Computed values

Experimentally, Cu2GeSe3 (Imm2) has a = 5.55 Å (on the paper's own axes) and a density of 5.57 g/cm³.
Q: What does DFT-r2SCAN give for orthorhombic copper germanium selenide?
A: The a is 3.986 angstrom, the b lattice parameter is 11.73 angstrom, the unit cell dimension c is 5.541 angstrom, the theoretical density is 5.600 g/cm3, the ⟨d<sub>NN</sub>⟩ is 2.386 angstrom and the d<sub>min</sub>(Se–first shell) is 2.375 angstrom.

Q: What does PET-MAD-S 1.6 (machine-learned potential) give for hexagonal LiAlPI [P6<sub>3</sub>mc, #186] ((0001) in-plane biaxial strain of +2%, no out-of-plane cell relaxation)?
A: The strain energy is 3.875 meV/atom and the average in-plane stress (tensile positive) is 1.098 GPa.